Computed values

Calculations on thiospinel V2CuS4(100) with r2SCAN+rVV10 yield a surface energy of 0.65 J/m2.

Calculations on Os8ReMo(051) (Amm2) with r2SCAN yield a surface energy of 3.47 J/m2.

Calculations on BeFe6Si(30-31) (P-6m2) with r2SCAN yield a surface energy of 2.20 J/m2.

With r2SCAN, we obtain for ZnGeN3H7S2(0001) (R3) a surface energy of 0.25 J/m2.

Calculations on V7Ti4MgO16(10-17) (R-3m) with r2SCAN+U yield a surface energy of 1.67 J/m2.

With r2SCAN, we obtain for Ti3Cu4O8(12-1) (P2/c) a surface energy of 0.83 J/m2.

With r2SCAN+rVV10, we obtain for Co3MnHf4(321) (Im-3m) a surface energy of 2.65 J/m2.

With r2SCAN, we obtain for AlIrMn3(111) (P2_12_12_1) a surface energy of 1.78 J/m2.

Calculations on the (115) surface of Ta5Re2Os8Al5 (P4/mmm) with r2SCAN yield a surface energy of 2.98 J/m2.

Calculations on hexagonal Ni2P(10-10) (non-spin-polarized) with r2SCAN yield a surface energy of 1.31 J/m2.

Calculations on BaLiAs(11-21) (P-6m2) with r2SCAN (remark: perhaps lowered by a distortion) yield a surface energy of 0.64 J/m2.

With r2SCAN, we obtain for TiPdO4(110) (P2/c) a surface energy of 1.02 J/m2.

With r2SCAN+rVV10, we obtain for cubic BaCl2(110) (Fm-3m) a surface energy of 0.37 J/m2.

Calculations on Sn7GaV14Nb10H2(101) (Pmmm) with r2SCAN yield a surface energy of 1.95 J/m2.

With r2SCAN, we obtain for Si2O3F2(0001) (P6mm) a surface energy of 0.08 J/m2.

With r2SCAN+rVV10, we obtain for MoNbKO6(110) (Cc) a surface energy of 0.49 J/m2.

Calculations on BiIn2V9(10-12) (P-3c1) with r2SCAN yield a surface energy of 1.86 J/m2.

Calculations on MgB2C2(100) (Pbcn) with r2SCAN+rVV10 yield a surface energy of 1.68 J/m2.

Calculations on PaLaBa2O6(100) (Fm-3m) with r2SCAN (remark: perhaps lowered by a distortion) yield a surface energy of 0.76 J/m2.

Calculations on Fr3OI(210) (Pm-3m) with r2SCAN (remark: perhaps lowered by a distortion) yield a surface energy of 0.12 J/m2.

Calculations on Fe7Mo2Ti4(11-20) (R-3m) with r2SCAN yield a surface energy of 2.65 J/m2.

Calculations on ZnMn2Sr2As2O2(105) (I4/mmm) with r2SCAN (remark: perhaps lowered by a distortion) yield a surface energy of 1.00 J/m2.

With r2SCAN, we obtain for the (110) surface of ZrNb3Fe8 (P-4m2) a surface energy of 2.71 J/m2.

Calculations on AlCo5Si2(100) (P4/mmm) with r2SCAN yield a surface energy of 2.01 J/m2.

With r2SCAN, we obtain for the (111) surface of SrTa2H6 (Cc) a surface energy of 1.03 J/m2.

Calculations on V4Nb2O9(001) (Cc) with r2SCAN yield a surface energy of 1.44 J/m2.

With r2SCAN+rVV10, we obtain for the (111) surface of Cu2GaBS4 (I-42m) (remark: may be polar) a surface energy of 0.76 J/m2.

With r2SCAN, we obtain for W3Si4(001) (I4/mmm) a surface energy of 2.61 J/m2.

With r2SCAN, we obtain for the (103) surface of V6ZnIn (P4/mmm) a surface energy of 2.15 J/m2.

Calculations on the (11-20) surface of Hf2Nb2Mn6GaAl (R3m) with r2SCAN yield a surface energy of 2.16 J/m2.

Calculations on the (331) surface of Mo3Mn (Fm-3m) with r2SCAN yield a surface energy of 2.79 J/m2.

With r2SCAN+rVV10, we obtain for C2SO4F4(100) (P2_1/c) a surface energy of 0.08 J/m2.